Calculated properties

formula & system & theory & remark & result \\
\hline
otherwise adsorbate-free Si(001)(2×1) & band of the wag of SiH2 bonded to Ge and Si (one mode per cell) at the reacting site before the step SiH2* → SiH* + H* (bridging neighbouring atoms of two dimers in one row (Si and Ge)), cell area 2.4 nm² & rev-vdW-DF2 & not checked against measurements & infrared intensity per cell for polarization perpendicular to the surface 0.5 km/mol \\
amorphous SiO2 with 4.1 OH per nm² & band of the O-H stretch of weakly hydrogen-bonded OH bonded to Si (one mode per cell) at the reacting site after the step O-H* + SiMe3Cl → O-SiMe2Cl* + CH4, 1.5 nm² cell & GGA-PBEsol & not checked against measurements; one small patch, and a learned potential made the glass; the product may have lower forms; rough, from few k-points & infrared intensity per cell, sum of the two in-plane polarizations 1600 km/mol \\